Computed values

Formula; Case; Functional; Remark; Lower limit of log10 of the uptake-rate ratio Mo(110)/Si3N4 at 150 °C; Lower limit of log10 of the uptake-rate ratio Mo(110)/Si3N4 at 250 °C; Lower limit of log10 of the uptake-rate ratio Mo(110)/Si3N4 at 350 °C; Upper limit of log10 of the uptake rate on Mo(110) over that on Si3N4 at 150 °C; Upper limit of log10 of the uptake rate on Mo(110) over that on Si3N4 at 250 °C; Upper limit of log10 of the uptake rate on Mo(110) over that on Si3N4 at 350 °C
bare Mo(110) surface versus an amorphous Si3N4 surface with 4.3 NH2 per nm² and 4.3 NH per nm²; "initial uptake of Mo(C6H6)2 after the inhibitor (dimethylamino)trimethylsilane (100 Pa; a layer with a one-molecule gap in each cell wherever it stays), precursor pressure at the surface 10 Pa"; transition-state theory on optB88-vdW//r2SCAN+rVV10 (no better than guessing on published processes); "r2SCAN+rVV10 missed its lab check on sticking probabilities; first steps on ideal surfaces, not a film's selectivity; one patch of a glass that a learned potential made; the limits are for a further step that takes 1 s or no time; the slab has a lower form; this approach missed its lab check on selectivity; uptake on Mo(110) may be too high; uptake on Si3N4 may be too low"; 15.0; 13.1; 11.8; 17.5; 15.0; 13.3